First-principles data

compound, case, theory, remark, N_contacts/A for Al(film)–O(electrode) [per nm²], minimum Al(film)–O(electrode) interatomic distance d_min [Å], average length of interfacial contacts between Al atoms of the film and O atoms of the electrode [Å], N_contacts/A for Al(film)–Sr(electrode) [per nm²], minimum Al(film)–Sr(electrode) interatomic distance d_min [Å], average length of interfacial contacts between Al atoms of the film and Sr atoms of the electrode [Å]
a shorted capacitor of wurtzite AlN (0001) between SrO-ended SrIrO3(001) electrodes, "8 cation planes thick, cubic perovskite SrIrO3 strained to fit the film, abrupt single-domain model, at the interface that the polarization points toward", r2SCAN+rVV10, not checked against measurements; an electrode reconstructed, 8.0, 1.70, 1.77, 10.7, 3.53, 3.62
"thin-film AlN(0001) capacitor (wurtzite phase, SrO-terminated SrNbO3(001) electrodes, short-circuited)", "8 cation planes thick, cubic perovskite SrNbO3 strained to fit the film, abrupt single-domain model, at the interface that the polarization points toward", r2SCAN+rVV10, not checked against measurements; the electrode is strained by up to 5.7%; an electrode reconstructed, 6.7, 1.74, 1.76, 20.0, 3.10, 3.40